Task: estimate the r2SCAN+rVV10//rev-vdW-DF2 result for the reaction Ti(CH3CH(CH3)O)2* + H* → Ti(CH3CH(CH3)O)* + CH3CH(CH3)OH* on Si/Ti-terminated C54-TiSi2(131) (axes a < b < c) (remark: the same calculation in rev-vdW-DF2 missed its lab check; no saddle was found on the path).
Answer: peak energy of the proposed reaction pathway with respect to the separately adsorbed reactants 2.16 eV

Q: What does rev-vdW-DF2 give for the reaction MoNBr2* + H* → MoNBr* + HBr* on Mo/N-terminated β-Mo2N(001) (remark: this method missed its lab check; no saddle, and the path may rise further)?
A: The peak energy of the proposed reaction pathway with respect to the separately adsorbed reactants is 2.44 eV.